First-principles data

Crystal	Space group	Method	Remark	Result
InGaSeS	Pm	HSE06	doubtful: the cell may not be fully relaxed	cell volume per atom 30.3 Å³/atom
ZrCaSb<sub>2</sub>	R3m	PBEsol	without LO-TO splitting	top zone-centre optical mode 198 cm-1
LiNaCsF<sub>3</sub>	I4mm	AM05	-	cell volume per atom 16.0 Å³/atom
Al<sub>6</sub>PAs<sub>5</sub>	P-4m2	PET-MAD-S 1.6 (machine-learned potential)	-	heat of formation -0.63 eV per atom